PBEsol predicts that Sc$_{2}$ZrBC$_{3}$ (space group P4/mmm) has an energy of formation of -0.70 eV/atom.

r2SCAN gives HfAl4C4 (space group P-3m1) an energy of formation of -0.41 eV/atom.

r2SCAN+rVV10 predicts that In3O4 (space group R-3m) has an energy of formation of -1.70 eV/atom.

HSE06 predicts that Cu2GeO3 (space group C2/m) has an energy of formation of -1.02 eV/atom.

r2SCAN gives Li$_{2}$InO (space group P-3m1) an energy of formation of -1.44 eV/atom.

PBEsol predicts that DyPdAgZn (space group F-43m) has an energy of formation of -0.47 eV/atom.

r2SCAN gives NaSr$_{2}$Ge$_{2}$ (space group P4/mbm) an energy of formation of -0.51 eV/atom.

HSE06+D3 gives Pb2Bi2Te3Se2 (space group P-3m1) an energy of formation of -0.41 eV/atom.

r2SCAN+U gives CuHgF$_{5}$ (space group C2/c) an energy of formation of -1.58 eV/atom.

r2SCAN predicts that Al$_{4}$As$_{2}$S$_{3}$ (space group C2) has an energy of formation of -0.94 eV/atom.

r2SCAN+rVV10 predicts that Ta$_{3}$Ir$_{4}$In$_{2}$Sb$_{3}$ (space group P-43m) has an energy of formation of -0.49 eV/atom.

r2SCAN+rVV10 predicts that Ge4O3F9 (space group R3) has an energy of formation of -2.20 eV/atom.